optB88-vdW//rev-vdW-DF2 gives CH3C(C)O on the (10-15) surface of ruthenium (remark: the same calculation in rev-vdW-DF2 missed its lab check) an E_form (ref. CH4(g), H2O(g), H2(g)) of 1.70 eV.